Computed values

* amorphous InGaZnO4 of low density (5.53 g/cm³), O atom (bonded to 1 In, 1 Ga and 1 Zn; 3.03 Å from the defect) at an O vacancy (charge 0; the missing O was bonded to 1 In, 1 Ga and 1 Zn; nearest metals Zn at 1.4 Å, Ga at 1.7 Å, In at 1.9 Å, Zn at 2.8 Å and Zn at 3.4 Å): DFT-r2SCAN (remark: not checked against measurements; a learned potential made the glass; with the core hole its sign may differ) initial-state O 1s binding-energy shift (relative to its element's mean in the defect-free film) -0.41 eV, initial-state O 1s binding-energy shift (relative to the same atom without the defect) 0.08 eV